Calculated properties

At the RPBE level, Al at the Σ11 (332)[1-10] symmetric tilt grain boundary in bcc Mo (1.07 solute atoms per nm²) (remark: the same calculation in r2SCAN missed its lab check) shows a segregation energy from its most stable site in bulk Mo (negative if bound) (most stable site) of -0.12 eV.